crystal; symmetry; case; functional; remark; quadrupolar coupling constant χ of oxygen-17 [MHz]; spin density integrated over the atom's Voronoi cell [electrons]
HfZrO4; Pc; Al-H pair (Al(Zr)–H(i)), polar orthorhombic phase, Hf and Zr in alternate (001) planes, charge +1, spin 1/2, about C1 symmetry, nucleus: O with 1 Al at 1.97 Å, 2 Hf at 2.16 to 2.27 Å and 1 Zr at 2.39 Å, 2.53 Å from the atom with the most spin; r2SCAN on HSE06 geometries; a lower, rearranged state exists; -1.23; 0.025
monoclinic ZrO2; P2_1/c; Cl-Y pair (Cl(O)–Y(Zr)), charge -1, spin 1/2, on the O site with 3 Zr at a mean 2.09 Å, about C1 symmetry, nucleus: O with 4 Zr at 2.15 to 2.29 Å, 3.76 Å from the atom with the most spin; r2SCAN on HSE06 geometries; -; -0.41; 0.023
monoclinic HfO2; P21/c; Ba on Hf's site next to interstitial H, charge 0, spin 1/2, about C1 symmetry, nucleus: O with 1 O at 2.04 Å and 4 Hf at 2.12 to 2.77 Å, with the most spin; r2SCAN on HSE06 geometries; this charge is never the stable one; -7.07; 0.509
corundum (Al2O3); -; Mg-Y pair (Mg(Al)–Y(Al)), charge 0, spin 1/2, about C1 symmetry, nucleus: O with 2 Al at 1.85 to 1.92 Å, 1 Mg at 2.00 Å and 1 Y at 2.11 Å, 2.22 Å from the atom with the most spin; r2SCAN on HSE06 geometries; -; -4.52; 0.287